Calculated properties

* K2Cd2BP3 [Cmcm]: r2SCAN calculated density 3.09 g cm⁻³, energy relative to the most stable decomposition products 160 meV per atom, cohesion energy 2.85 eV/atom
* Co2Mn3F10 [C2/m]: r²SCAN+U calculated density 4.25 g cm⁻³, energy relative to the most stable decomposition products 36 meV per atom
* MgAl2O3(OH)2 [C2/m]: r²SCAN+D3 mean atomic volume 8.1 Å^3/atom
* tetragonal K3Cu2F7 [I4/mmm, tetragonal]: r2SCAN enthalpy of formation -2.47 eV/atom
* triclinic VNS4 [P-1, triclinic]: HSE06 calculated band gap Eg 2.58 eV
* rhombohedral Ba3LaBi3 [R3c, rhombohedral]: r2SCAN calculated density 6.79 g cm⁻³, energy relative to the most stable decomposition products -30 meV per atom, cohesion energy 3.66 eV/atom
* hexagonal K2LiP [P63/mmc, hexagonal]: LAK calculated band gap Eg 1.37 eV
* orthorhombic Sr7Co2O10 [Immm, orthorhombic], transition: Néel: r²SCAN linear response, Monte Carlo antiferromagnetic ordering temperature T_N from linear-response exchange parameters 201 K
* orthorhombic Cs2NiSb2 [Pnma, orthorhombic]: r2SCAN magnetization M 0.00 μ_B/atom
* triclinic NiSe2I2Br4 [P-1, triclinic]: r²SCAN+rVV10 (remark: the crystal is unstable) decomposition energy for loss of solid I -0.45 eV per I atom
* TlBr [Cmcm]: HSE06 calculated minimum direct band gap 2.69 eV [observed: TlBr (CsCl structure, Pm-3m): smallest direct gap = 3.02 eV (4.2 K, X6+ to X6-)]
* lithium niobate-type iron(II) titanate: r2SCAN enthalpy of formation -2.52 eV/atom [observed: FeTiO3 (trigonal, R-3): formation enthalpy = -1235 kJ/mol (298 K)]